DFT results

H interstitial in amorphous In-Ga-Zn-O (In:Ga:Zn = 1:3:2), -1 charge state, Ga–OH–Zn hydroxyl, d(Ga–O) = 1.85 Å, d(Zn–O) = 2.00 Å, d(H···O) = 1.83 Å to the next O | DFT (r2SCAN) (remark: a learned potential made the glass; this method's wavenumbers just missed their lab check) | ν_O-H (harmonic): 3364 cm-1 | d(O–H): 0.983 Å | H Bader charge: 0.62 e